Calculated properties

- TiTa2Mo (F-43m), on the lattice of TiV2Mo: r2SCAN D(E) averaged from about 0.2 eV below to about 0.2 eV above E_F 1.163 states/eV per atom, mean magnitude of the group velocity on the Fermi surface 5.599 10⁵ m/s, orientationally averaged unscreened plasma frequency 8.856 eV, direction-averaged ρλ 4.137 10⁻¹⁶ Ω m²
- Ba-In-Ga compound BaIn2Ga2 (I4/mmm), under 2 GPa: AM05 average volume per atom 24.4 Å³/atom
- In2Ga3As3Bi2 (R3m): N12 D(E) averaged from about 0.2 eV below to about 0.2 eV above E_F 0.136 states/eV per atom
- Cd2MgSeTe2 (Imm2): r2SCAN calculated density 5.004 g/cm³, mean nearest-neighbour (NN) spacing 2.723 Å, lattice parameter a 4.520 Å, lattice parameter b 4.532 Å, unit cell dimension c 18.90 Å, mean distance d_avg of the 4 nearest atoms from the Mg site 2.695 Å
- Hf-Cu-Au compound HfCu4Au (F-43m): r2SCAN+rVV10 average volume per atom 13.5 Å³/atom
- ZrO2 (Pca21), +2.4% shear strain between [001] and [010]: BLYP calculated bandgap 3.70 eV; vs measured: unstrained ZrO2 (phase not stated): band gap = 5.8 eV (indirect)
- SrAuAs (P63/mmc): N12 (remark: without LO-TO splitting) highest optical phonon frequency at Γ 156 cm⁻¹
- MoGeSi (P-62m): optB88-vdW E_form 0.22 eV per atom